According to CCSD(T)//ωB97X-D3(BJ), the gas-phase reaction of Rh(CH₂CHCH₂)(CO) with HF giving the oxidative-addition product RhH(CH₂CHCH₂)F(CO) (remark: the same calculation in ωB97M-V missed its lab check on activation energies; its basis overbinds saddles with such heavy atoms, so the barrier is probably too low) has a 298 K activation enthalpy for the singlet channel measured from the separated-reactant asymptote of 39.3 kJ mol⁻¹.
At the DD-PBE0 on HSE06 geometries level, Y substituting for Al adjacent to C substituting for O in sapphire (Al₂O₃) (charge -1, spin 1/2, about C1 symmetry, nucleus: Al with 5 O at 1.88 to 2.07 Å and 1 C at 1.89 Å, 1.89 Å from the atom with the most spin) shows a ²⁷Al quadrupolar coupling constant of -17.0 MHz and a spin-up minus spin-down electron count in the atom's Voronoi cell of 0.009 electrons.
At the r2SCAN+rVV10 level, wurtzite AlN with Fe on 25% of the cation sites (stress-free, one quasi-random Al36Fe12N48 cell, single domain) (remark: the gap is narrow, which makes responses unsure; an electronic state is unsure) shows a clamped-ion contribution to the piezoelectric constant e33 of -0.70 C m⁻², an internal-strain part of the piezoelectric stress constant e33 of 2.07 C m⁻² and a frozen-ion elastic constant C33 of 437 GPa.
At the r2SCAN level, an interstitial B atom in tetragonal Ti₂CN in #141 (most stable site, B next to 1 N and 2 C and 1 Ti) shows an energy quantum of the softest of the three localised boron vibrations with the host held fixed of 93 meV, a second-lowest of the three local vibrational mode energies of B (host atoms fixed) of 95 meV and a ħω_max of the three B modes (fixed host) of 102 meV.